DFT results

[r²SCAN+rVV10] Ti2AlC (0001) on LaNi2 (111): smallest cross-interface atomic separation = 2.70 Å, contact potential difference (CPD) = 1.35 eV
[r²SCAN+rVV10] Sb (0001) on Y2C (0001), coincidence cell 2: separation work = 1.54 J/m^2, smallest cross-interface atomic separation = 3.03 Å, contact potential difference (CPD) = 0.0110 eV
[r²SCAN+rVV10 with HSE06 band edges] MgSiAs2 (101)/InP (110): ΔEv (MgSiAs2 relative to InP) = 0.256 eV, ΔEc (MgSiAs2 relative to InP) = 0.631 eV
[DFT-r2SCAN] Hf3Ge2/Ge (111): interface energy E_int = 0.985 J/m^2
[r²SCAN+rVV10] Ag (100) on Nd2O2Se (0001) (remark: this method failed a lab check: work of separation): separation work = 0.810 J/m^2
[r²SCAN+rVV10 with HSE06 band edges] SrBi2O4 (100)/cubic ZrO2 (110): ΔEv (SrBi2O4 relative to ZrO2) = 0.193 eV, ΔEc (SrBi2O4 relative to ZrO2) = -1.27 eV
[r²SCAN+rVV10] R-3m CaCN2(01-12) on P63/mmc BN(0001): separation work = 0.346 J/m^2, smallest cross-interface atomic separation = 2.98 Å, interface dipole Δ = 0.306 eV
[r²SCAN+rVV10 with HSE06 band edges] monolayer α-In2Se3 (octahedral In down) on ZrTe2 (remark: this method failed a lab check: a barrier's change between two contacts, against spectra): n-SBH = -0.105 eV, p-SBH = 1.64 eV
[r²SCAN+rVV10] LaCu2 (0001) on Pd (111): separation work = 3.83 J/m^2, smallest cross-interface atomic separation = 2.50 Å, contact potential difference (CPD) = -2.51 eV
[r²SCAN+rVV10] Ni3C (10-14) on RuAl (100): separation work = 4.85 J/m^2, smallest cross-interface atomic separation = 1.97 Å, contact potential difference (CPD) = 0.260 eV
[r²SCAN+rVV10] Ag (100) on HfPdSn (110), coincidence cell 2: smallest cross-interface atomic separation = 2.66 Å, interface dipole Δ = -0.00648 eV
[r²SCAN+rVV10 with HSE06 band edges] Mg2NF (101)/LaOF (101), coincidence cell 4: ΔEv (Mg2NF relative to LaOF) = 2.43 eV, ΔEc (Mg2NF relative to LaOF) = -0.295 eV
[r²SCAN+rVV10 with HSE06 band edges] P4/nmm SnO(001) on Pm-3m BaSnO3(100): ΔEv (SnO relative to BaSnO3) = 2.53 eV, ΔEc (SnO relative to BaSnO3) = 0.183 eV
[HSE06 with spin–orbit coupling] In0.625Al0.375As0.9375P0.0625/Al0.875Ga0.125Sb on GaSb(001): ΔEc (Al0.875Ga0.125Sb relative to In0.625Al0.375As0.9375P0.0625) = 0.897 eV, ΔEv (In0.625Al0.375As0.9375P0.0625 relative to Al0.875Ga0.125Sb) = -0.332 eV, calculated Eg(In0.625Al0.375As0.9375P0.0625) = 0.829 eV, calculated Eg(Al0.875Ga0.125Sb) = 1.39 eV
[DFT-r2SCAN] hexagonal Mn3Ge [P63/mmc], (0001) surface: surface energy per unit area = 1.26 J/m^2
[r²SCAN+rVV10 with HSE06 band edges] bilayer with Ca(OH)2 on top of BiBrTe (remark: this method failed a lab check: barrier for holes): ΔEv (BiBrTe relative to Ca(OH)2) = 0.268 eV
[r²SCAN+rVV10] ScGe2 (010) on SiGe (110) (remark: this method failed a lab check: work of separation): separation work = 2.21 J/m^2
[r²SCAN+rVV10] ThTe (111) on WSe2 (0001) (remark: this method failed a lab check: work of separation): separation work = 1.23 J/m^2
[r²SCAN+rVV10] Fm-3m Pt(111) on P4/nmm Ba2OTe(001), fit 2 (remark: this method failed a lab check: work of separation): separation work = 1.33 J/m^2
[r²SCAN+rVV10] R-3m Sr3V2O8(0001) on P42/mnm SnO2(101): separation work = 1.21 J/m^2, smallest cross-interface atomic separation = 2.08 Å, interface dipole Δ = -4.33 eV
[r²SCAN+rVV10] Cmcm YSi(111) on Pnma Pt2Ge3(100): separation work = 2.55 J/m^2, smallest cross-interface atomic separation = 2.35 Å, contact potential difference (CPD) = -0.949 eV
[r²SCAN+rVV10] TaN (10-11) (P-62m) on CaZrO3 (100): smallest cross-interface atomic separation = 1.92 Å, interface dipole Δ = 0.842 eV
[r²SCAN+rVV10 with HSE06 band edges] Fm-3m NbN(100) on P63mc BeO(10-10) (remark: this method failed a lab check: a barrier's change between two metals on one substrate): n-SBH = 4.50 eV, p-SBH = 5.09 eV
[r²SCAN+rVV10 with HSE06 band edges] Ta2O5 (111)/BaNiF6 (10-10): ΔEv (Ta2O5 relative to BaNiF6) = 2.44 eV, ΔEc (Ta2O5 relative to BaNiF6) = 3.14 eV